1. bcc Mo Σ57 (871)[-111] symmetric tilt grain boundary: r²SCAN (remark: not checked against measurements) Griffith work of fracture to the crystal's plain, relaxed surfaces 4.71 J m-2, work of separation of the perfect crystal along the grain boundary planes 6.28 J m-2
2. quartz-type germanium oxide, magnesium at the germanium position, charge -1, spin 1/2, about C2 symmetry, nucleus: Ge with 4 O at 1.73 to 1.74 Å, 4.43 Å from the atom with the most spin, mean of 2 alike: DD-PBE0 on HSE06 geometries (remark: the isotropic part lacks core polarization) a$_{iso}$(⁷³Ge) 0.72 MHz, ⁷³Ge axial hyperfine parameter b (defined by A∥ = a + 2b) 0.02 MHz
3. dissociation of adsorbed Br$_{2}$ to 2 adsorbed Br atoms on the Si termination of tetragonal WSi$_{2}$(112): harmonic transition-state theory on optB88-vdW//rev-vdW-DF2 (remark: the same calculation in rev-vdW-DF2 missed its lab check on barriers; no saddle, as the path falls straight to the products; a reactant or product has no intact minimum) log10(k$_{rev}$/s⁻¹) at 300 °C, per site at unit coverages -11.6
4. Al$_{2}$Y [Fd-3m], pair made of an yttrium-site vacancy and an oxygen interstitial: GGA-PBEsol (remark: not checked against measurements) ΔE$_{f}$ relative to the most stable O site (Al-rich limit set by E$_{f}$ = 0 for a native defect) 0.49 eV, ΔE$_{f}$ relative to the most stable O site (Y-rich limit set by E$_{f}$ = 0 for a native defect) 2.88 eV, defect formation energy relative to the lowest-energy O site, with chemical potentials halfway between their extremes 1.68 eV
5. amorphous InGaZnO4 (cooled at 270 K/ps), O atom (neighbours Ga at 1.78 Å (which has 4 O), Ga at 1.79 Å (5 O)), defect-free, quenched sample 6, rearranged to a lower form, 1 eV broadening, energy scale calibrated to ZnO's measured peak: LAK with a full core hole on r2SCAN geometries (remark: such values missed their lab check; a learned potential made the glass) E$_{onset}$ (O K-edge, σ = 0.25 Mb) 531.84 eV, normalized first moment of the O K-edge XAS spectrum over 528–548 eV 538.42 eV, X-ray energy at which the O K-edge absorption has its only peak 534.7 eV
6. bimolecular gas-phase exchange MoO(CH$_{3}$)$_{3}$Cl + Al(CH$_{3}$)$_{3}$ → MoO(CH$_{3}$)$_{4}$ + Al(CH$_{3}$)$_{2}$Cl: ωB97M-V//ωB97X-D3(BJ) κ$_{Eckart}$ (highest TS, 100 °C) 1, κ$_{Eckart}$ (highest TS, 200 °C) 1, κ$_{Eckart}$ (highest TS, 300 °C) 1, κ$_{Eckart}$ (highest TS, 400 °C) 1
7. GaAs (F-43m) with F on 3.12% of the As sites (6.9×10²⁰ cm⁻³), periodically repeated neutral impurities of C$_{2v}$ symmetry, r2SCAN lattice of the pure host, spin-orbit coupling not included: r²SCAN (remark: not checked against measurements) E$_{v}$(doped) − E$_{v}$(undoped) for the lowest sublevel of the split edge -0.136 eV, spectral weight of the lowest sublevel of the split valence band edge 56 %, ΔE on doping of the 2nd-lowest split VBM level -0.012 eV, spectral weight carried by the second-lowest component of the split valence band maximum 30 %
8. monoclinic ZrO$_{2}$(010) slab contacted on both sides by TiN(001), with a surplus of 5.5 O atoms nm⁻², added Y atom (bonded to 7 O at 2.14 to 2.48 Å; 2.9 Å into the monoclinic ZrO2(010) from the electrode's outer plane) at Y on Zr's site (2.9 Å into the monoclinic ZrO2(010) from the electrode's outer plane) in a stack: LAK ΔSCF on r2SCAN geometries (remark: atoms' shifts narrowly missed their lab check; one small model of the interface; the oxide's binding energies are probably too high) ΔBE (Y 3d, Fermi-referenced solid minus vacuum-referenced YF$_{3}$ gas) -8.61 eV
9. three-step thermal ALD of Rh on the Rh(100) surface with sequential [RhCl(PF3)2]2, O3 and H2 exposures, doses: 10 Pa for 2 s then 100 Pa for 10 s then 100 Pa for 10 s, with 5 s purges: a mean-field microkinetic model on optB88-vdW//rev-vdW-DF2 (worse than guessing on published processes) (remark: this model missed its lab check; saturation is unsure, as dense layers rebuild the surface) low-temperature edge of the ALD window for temperatures scanned from 50 to 400 °C 50 °C, highest temperature of the ALD window, scanned from 50 to 400 °C 400 °C
10. one N2 molecule on free-standing monolayer h-BN with a triangular 16-atom hole (ten B and six N) whose 12 rim atoms are replaced by O, the relaxed defect's two sides differ, and one is called the upper, in its physisorption well on the way in from above: r2SCAN+rVV10 theoretical electronic bandgap at the Gamma point (periodic sheet, 112 atoms) 5.56 eV
11. O vacancy near the interface of SiO$_{2}$ with the polar basal-plane faces of 4H-SiC, model 3, 0.8 Å into a-SiO$_{2}$ from interface 1 (a-SiO$_{2}$ on Si-face (0001) 4H-SiC), 2 Si neighbors: HISS (remark: one site in one model; one charge is only metastable; the same calculation in HSE06 missed its lab check) trap energy E$_{T}$ − E$_{V}$ for the +1/0 transition, with E$_{V}$ of 4H-SiC -0.85 eV
12. vacuum-separated Hf$_{0.5}$Zr$_{0.5}$O$_{2}$ (-111) slab containing 6 cation layers and constructed from the monoclinic structure (space group P21/c), Hf and Zr in alternate planes, with 2 H2O taken up on each face, doped with 2 N for O and 1 O vacancy per 44 Å² cell, dopants in the outermost cation layer at the face with the higher vacuum level before doping: LDA on r2SCAN+rVV10 geometries (remark: not checked against measurements) nitrogen doping energy ΔE for film + NH$_{3}$ → doped film + H$_{2}$O 1.282 eV per N
13. reaction Ir(Me-amd)(CO)2* → Ir(Me-amd)(CO)* + CO* on Ir(111) precovered with 5.0 C2H5 per nm², 1.61 nm² cell, Me-amd: N,N'-dimethylacetamidinate: r2SCAN+rVV10//rev-vdW-DF2 (remark: the same calculation in rev-vdW-DF2 missed its lab check on clean surfaces' barriers) forward barrier E$_{a}$,fwd, referenced to the adsorbed reactant 0.34 eV, transition-state level on the energy profile, with the gas-phase reactant as zero -1.63 eV, E$_{TS}$(covered) − E$_{TS}$(clean), both relative to the gas phase 2.37 eV
14. gallium zinc oxide (amorphous, 1 Ga per 2 Zn), H atom (neighbours Zn at 1.68 Å (which has 3 O), Zn at 1.70 Å (3 O); nearest O at 2.45 and 2.54 Å) at interstitial H (charge -1; as H on metal; nearest metals Zn at 1.7 Å, Zn at 1.7 Å, Zn at 2.6 Å, Ga at 2.7 Å and Zn at 2.7 Å): r²SCAN (remark: such values missed their lab check, which had only other elements; a learned potential made the glass; usually not the lowest form at this charge) ²H quadrupolar coupling constant (C_Q) -0.039 MHz, EFG asymmetry parameter η 0.73
15. beta-Ga2O3 [C2/m], F on O's site next to Mg on Ga's site, charge +1, spin 1/2, on the O site with 3 Ga at a mean 1.91 Å and the Ga site with 6 O at a mean 2.00 Å, about C1 symmetry, nucleus: Ga with 6 O at 1.93 to 2.11 Å, 2.11 Å from the atom with the most spin: DD-PBE0 on HSE06 geometries ⁶⁹Ga nuclear quadrupole coupling eQV_zz/h 20.6 MHz, spin-up minus spin-down electron count in the atom's Voronoi cell -0.006 electrons
16. clean (111) surface of Cu$_{2}$O following HBr adsorption to a coverage of 2.4 molecules/nm², removal of one surface atom as H2O(g), 1.24 nm^2 surface supercell: RPBE//r2SCAN+rVV10 (remark: not checked against measurements; a rebuilt layer, which a real surface needn't reach; an upper bound) removal energy at the easiest site found, with any ligands taken from the surface 0.60 eV